First-principles data

Br2 adsorbed on bare Co(0001), coverage 1.19 per nm², reacted: split into 2 × Br (on Co), 1 Br-Br bond opened by vdW-DF2 → shortest bond from adsorbate Br to surface Co 2.60 Å